AlB2-type hafnium diboride [P6/mmm] (uniaxial strain ε = -1.5% along [11-20]) was studied in TPSS, where its density of states within about 0.2 eV of the Fermi energy equals 0.092 states/eV per atom, its strain-induced change in total energy equals 4.163 meV atom⁻¹ and its uniaxial tensile stress (negative in compression) equals -9.101 GPa.

BaRhCu$_2$ [R-3m] was studied in HSE03+SOC, where its average volume per atom equals 21.9 Å3/atom.